Formula; Case; Method; Remark; Product-state C-La distance between the atoms intended to bond [angstrom]
LaF3(0001); ligand transfer F* + Zn(CH3)2 → CH3* + ZnF(CH3), which hands CH3 to a top La atom (originally bonded to 9 F), 1.33 nm² cell; r²SCAN+rVV10; the ligand ends on another atom; 3.62